Q: What does HISS give for an N vacancy near the heterointerface of Al₀.₅Ga₀.₅N grown pseudomorphically on GaN(0001) (4.2 Å inside GaN from its Ga-polar (0001) interface with Al₀.₅Ga₀.₅N (interface 1), bonded to 4 Ga) (remark: one site in one model; a metastable level in HSE06; the same calculation in HSE06 missed its lab check)?
A: The (+3/+2) charge transition level above the VBM of GaN is 0.93 eV and the (+2/+1) charge transition level above the VBM of GaN is 0.87 eV.

Q: What does TASK give for a vacancy on the Ga site near the interface of HfO₂ and GaN (0001) (4.2 Å inside GaN from its N-polar (0001̄) interface with HfO₂ (interface 2), bonded to 4 N) (remark: one site in one model; the defect moves or rebonds away from this site; includes a wider rearrangement of the stack; the same calculation in HSE06 missed its lab check)?
A: The (+3/-1) charge transition level above the VBM of GaN is 0.74 eV.

Task: estimate the TASK result for an Al vacancy near the heterointerface of Al₀.₂₅Ga₀.₇₅N grown pseudomorphically on GaN(0001) (1.0 Å from interface 2 into the Al₀.₂₅Ga₀.₇₅N facing the N-polar (0001̄) face of GaN, bonded to 4 N) (remark: one site in one model; one charge is only metastable; the defect moves or rebonds away from this site; the same calculation in HSE06 missed its lab check).
Answer: (+4/+3) charge transition level above the VBM of GaN -0.73 eV

Q: What does HISS give for an N vacancy with added H and F near the interface of Si3N4 on the polar faces of GaN (1.2 Å deep in a-Si₃N₄ on Ga-face GaN (0001), interface 1) (remark: one site in one model; a metastable level in HSE06; the same calculation in HSE06 missed its lab check)?
A: The (0/-1) charge transition level above the VBM of GaN is 3.12 eV.